compound	symmetry	case	theory	remark	result
the aqueous cleavage of the Si-N bond of Si(OSiH3)3-NHSiH3 (a cluster model of silicon oxynitride) by H3PO4 with H3O⁺	-	3 further explicit waters, etchant at 1 mol/L, its parts already together, associative path	PBE0-D3(BJ)/SMD//B3LYP-D4	this method missed its lab check; the change with temperature is unreliable; ωB97M-V's Si-N barriers are far below those from measured etch rates	log10 of the per-bond transition state theory rate in s⁻¹ at 80 °C with 1 M preformed etchant complex 4.6; log10 of the per-bond transition state theory rate in s⁻¹ at 160 °C with 1 M preformed etchant complex 4.1
reaction Ni(tmeda)Cl2* + Si* → Ni(tmeda)Cl* + SiCl* on Ni/Si-terminated NiSi(010) (axes b < a < c)	-	tmeda: tetramethylethylenediamine	optB88-vdW//rev-vdW-DF2	this method puts whole depositions too far uphill	ΔE$_r$ (each adsorbed species calculated separately) -0.76 eV
Sn-substitutional Al in freestanding ML SnO	-	-	r2SCAN+rVV10	the same atoms are lower as another defect; such values missed their lab check	(−1/0) level relative to the valence band maximum 2.65 eV; (−1/0) level's depth below the conduction band minimum 0.77 eV; ε(0/-1) vs. vacuum -3.21 eV
B4 ZnO	-	iridium on the zinc site, lowest-energy configuration for each charge state	HSE06	not checked against measurements	(+2/+3) level relative to the valence band maximum 0.70 eV; d(E$_T$ − E$_V$)/dp, +3/+2 level -40 meV/GPa; pressure coefficient of E$_C$ − ε(+3/+2) 56 meV/GPa
diamond-cubic Ge	Fd-3m	Co on Ge's site, at the measured lattice, charge 0, spin 1/2, about C3v symmetry, nucleus: Ge with 4 Ge at 2.45 Å, 6.18 Å from the atom with the most spin, mean of 3 alike	HSE06	may be spin-contaminated; the isotropic part lacks core polarization	⁷³Ge hyperfine principal value A$_1$ (ordered by increasing magnitude) -5.28 MHz; ⁷³Ge hyperfine principal value A$_2$ (ordered by magnitude) -7.58 MHz; principal component of A(⁷³Ge) with the largest absolute value -7.61 MHz
zinc-blende GaSb	F-43m	Ti on Ga's site, net spin 1 μB at charge 0 and 2 μB at charge -1	DD-r2SCAN	such values missed their lab check	E(q = 0, R$_{eq}$ of q = -1) − E(q = 0, R$_{eq}$ of q = 0) 0.05 eV; Huang–Rhys factor in charge state 0, starting from the geometry of charge state -1 3.5; energy of the effective phonon mode at charge 0, 1D configuration coordinate for the 0/-1 transition 14 meV; E(q = -1, R$_{eq}$ of q = 0) − E(q = -1, R$_{eq}$ of q = -1) 0.05 eV; Huang–Rhys factor in charge state -1, starting from the geometry of charge state 0 3.4; energy of the effective phonon mode at charge -1, 1D configuration coordinate for the 0/-1 transition 14 meV
chlorine substituting for oxygen in amorphous gallium zinc oxide with Ga:Zn = 1:1	-	on a threefold-coordinated O site with Ga (1.83, 1.84 Å) and Zn (1.98 Å) neighbors in the pristine host	HSE06	a learned potential made the glass; not checked against measurements; one site in one model; one of its charges may have a lower form; the ion has left its site, so it's more like an interstitial near a neutral vacancy; includes a lasting rearrangement of the glass	(−1/+1) level's depth below the conduction band minimum 0.02 eV
amorphous InGaO_x (In/Ga = 1/2)	-	O atom (bonded to 2 In and 1 Ga; 3.97 Å from the defect) at an O vacancy (charge +2; the missing O was bonded to 2 In and 1 Ga; nearest metals In at 2.1 Å, Ga at 2.2 Å, In at 2.5 Å, In at 2.9 Å and In at 3.1 Å)	LAK on r2SCAN geometries	such values missed their lab check; a learned potential made the glass; includes a lasting rearrangement of the glass	¹⁷O quadrupolar coupling constant C_Q 3.37 MHz
TiAlN$_2$	I4$_1$/amd	sulfur interstitial migration, host N pushed off its site and replaced by S in the relaxed initial state	r2SCAN+rVV10 on rescaled r2SCAN geometries	not checked against measurements; the small cell strains the interstitial, raising its energy; the small cell strains the saddle, raising its energy; a lower path may have been missed; by separate channels that join only at a higher energy	activation energy for migration in the (001) plane neglecting zero-point energy 3.57 eV; ZPE-corrected (001) in-plane migration barrier (ZPE from r2SCAN) 3.57 eV
protolytic elimination of HCl from NbCl$_5$ + CH$_3$SH to form Nb(CH$_3$S)Cl$_4$ in the gas phase	-	-	transition-state theory with Eckart tunneling on CCSD(T)//ωB97X-D3(BJ)	the same calculation in ωB97M-V missed its lab check on rates; its basis overbinds saddles with such heavy atoms, so the barrier is probably too low	log10 k at 100 °C (high-pressure limit, k in cm³ molecule⁻¹ s⁻¹) -16.9; log10 k at 200 °C (high-pressure limit, k in cm³ molecule⁻¹ s⁻¹) -16.3; log10 k at 300 °C (high-pressure limit, k in cm³ molecule⁻¹ s⁻¹) -15.9; log10 k at 400 °C (high-pressure limit, k in cm³ molecule⁻¹ s⁻¹) -15.6
amorphous In-Ga-Zn-O (In:Ga:Zn = 3:1:1)	-	O atom (bonded to 4 In; 3.61 Å from the defect) at an O vacancy (charge +2; the missing O was bonded to 4 In; nearest metals In at 2.2 Å, In at 2.5 Å, In at 2.6 Å, In at 2.7 Å and In at 3.1 Å)	r²SCAN	not checked against measurements; a learned potential made the glass; without the cell's charged background, about 0.2 eV higher per unit of positive charge; with the core hole its sign may differ	initial-state O 1s core-level shift (CLS) from the mean O binding energy in the defect-free film 0.23 eV; initial-state O 1s core-level shift (CLS) from the same atom's binding energy in the pristine structure 0.22 eV
Cu substituted on the Sc site at the Al$_3$Sc (L1₂) Σ3 (112)[1$\bar{1}$0] symmetric tilt boundary	-	solute coverage 1.22 atoms/nm²	LAK + Landauer transport	the same calculation in r2SCAN missed its lab check on pure metals' clean boundaries; the solute changed the boundary's structure; may not be converged	change in specific resistance relative to the clean grain boundary -0.070 fΩ m²; ASR (area-specific resistance) 1.71 fΩ m²; mean electron reflectivity 48.9 %; Landauer conductance per unit cross-sectional area 0.2867 ×10¹⁵ S/m²